Computed values

Cl-terminated (-111) surface of monoclinic HfO2 with 9.2 Cl atoms per nm², ligand transfer Cl* + CH3COOH → CH3COO* + HCl, which hands CH3COO to a top Hf atom (originally bonded to 4 O and 3 Cl), cell area 1.31 nm²
functional: HSE06-D3(BJ)//r2SCAN+rVV10
remark: r2SCAN+rVV10 missed its lab check on barriers; a far lower form of the product probably exists; includes the strain of a crowded layer
reverse activation barrier relative to the adsorbed products: 0.87 eV

amorphous indium gallium zinc oxide with an atomic ratio of In:Ga:Zn = 3:2:1, In atom (neighbours O at 2.08, 2.10, 2.17, 2.17 and 2.18 Å; nearest metal In at 3.10 Å; 4.93 Å from the defect) at an O vacancy (charge +1; the missing O was bonded to 3 In and 1 Ga; nearest metals Ga at 1.8 Å, In at 2.3 Å, In at 2.6 Å, In at 2.7 Å and In at 3.7 Å)
functional: r²SCAN
remark: not checked against measurements; a learned potential made the glass; this method's Ga and In couplings were 30 to 70% too small in two measured radicals; the isotropic part lacks core polarization; this form is never the stable one in HSE06
¹¹⁵In isotropic hyperfine coupling constant: 92.6 MHz
¹¹⁵In hyperfine interaction along the principal axis of weakest coupling: 91.3 MHz
¹¹⁵In HFCC (intermediate-magnitude principal component): 91.5 MHz
principal ¹¹⁵In hyperfine coupling constant of greatest magnitude: 95.0 MHz

F_O in amorphous In-Ga-Zn-O (In:Ga:Zn = 3:1:2), charge state +1, fluoride ion, F–In bond lengths 2.17, 2.32 and 2.34 Å
functional: r²SCAN
remark: a learned potential made the glass
highest harmonic LVM wavenumber of the defect in a rigid host: 372 cm⁻¹
net atomic charge of that F from Bader analysis: -0.80 e

amorphous form of Ga2O3, O atom (bonded to 3 Ga at 1.83 to 2.19 Å) (the higher in coupling of 2 such), defect-free, melt-quenched sample 3
functional: r²SCAN
remark: such values missed their lab check; a learned potential made the glass
NQCC C_Q for ¹⁷O: 4.96 MHz
η_Q: 0.56